Sn3Ge6Si [No. 160] by PET-OMat-S (machine-learned potential) -> mean atomic volume 27 A^3/atom
Ag-Cu-Al compound AgCu2Al [No. 123] by BLYP -> mean atomic volume 15 A^3/atom
Ba3GeO5 [P-43m] by r²SCAN+rVV10 -> mean atomic volume 19 A^3/atom
Nb-Ti-Mo compound Nb2TiMo [No. 35] by rev-vdW-DF2 -> mean atomic volume 17 A^3/atom
chalcopyrite cadmium germanium arsenide [No. 122], uniaxial strain ∥ [110]: +1.5% by MACE-MPA-0+D3(BJ) (machine-learned potential) -> mean atomic volume 25 A^3/atom
Hf2AlC (hafnium aluminum carbide) [No. 166] by SCAN+rVV10 -> mean atomic volume 16 A^3/atom
HgGa4P4Te [No. 160], biaxially strained by -2.4% in the (0001) plane by HSE06 hybrid DFT -> mean atomic volume 22 A^3/atom
Ag3Cd2BiO6 (silver cadmium bismuth oxide) [No. 12], biaxially strained by -3% in the (010) plane by MACE-MPA-0 (machine-learned potential) -> mean atomic volume 16 A^3/atom
LuWF6 (lutetium tungsten fluoride) [No. 225] by GGA-PBEsol -> mean atomic volume 18 A^3/atom
BAlPSb [No. 160] by GGA-PBEsol -> mean atomic volume 19 A^3/atom
Cd2SnPbGe2P2As2 [No. 1] by r2SCAN meta-GGA -> mean atomic volume 25 A^3/atom
Ge2SSe2Te [No. 156] by BEEF-vdW (remark: doubtful: it relaxed to a cell whose proportions differ from the given one's by over 8%) -> mean atomic volume 26 A^3/atom
Ru-Cu-Al compound Ru2CuAl3 [No. 123] by GGA-PBEsol -> mean atomic volume 13 A^3/atom
La-Au-Ag compound La2AuAg3 [No. 25] by PET-OMat-S (machine-learned potential) -> mean atomic volume 25 A^3/atom
ZrV3C4 (zirconium vanadium carbide) [No. 221] by r2SCAN meta-GGA -> mean atomic volume 10 A^3/atom
Si4C3Ge [No. 121], at 5 GPa by TM -> mean atomic volume 12 A^3/atom